AlGaN8Sc6 (space group C2, monoclinic) by LDA (remark: doubtful: it includes the strain energy of another functional's geometry) => formation energy -1.98 eV/atom
TiNb (space group Pmm2) by PET-OMat-S (machine-learned potential) => volume 17.7 Å³/atom